{"formula": "La₂ZnAl₃", "sg": "R3̄m", "case": "cell parameters taken from Sc₂ZnAl₃", "xc": "HSE06", "lowest optical phonon at the zone centre (negative if imaginary) [cm⁻¹]": 134.7}